DFT results

gaseous CF3O, name: trifluoromethoxy radical; ωB97M-V//ωB97X-D3(BJ); ΔE for anion relaxation from the neutral equilibrium structure: -0.94 eV